1. aluminum chromium selenide (AlCr5Se8) (No. 216): r²SCAN (remark: without LO-TO splitting) highest-frequency Γ mode without LO–TO splitting 322 cm^-1
2. Ni(NO3)2·2H2O (No. 14): r²SCAN+U+rVV10 (remark: without LO-TO splitting) highest-frequency Γ mode without LO–TO splitting 3671 cm^-1
3. double perovskite La2CoIrO6: r²SCAN+U (remark: without LO-TO splitting) highest-frequency Γ mode without LO–TO splitting 652 cm^-1
4. SrSnTe2 (P4/mmm): r²SCAN+rVV10 (remark: has imaginary modes; without LO-TO splitting) highest-frequency Γ mode without LO–TO splitting 150 cm^-1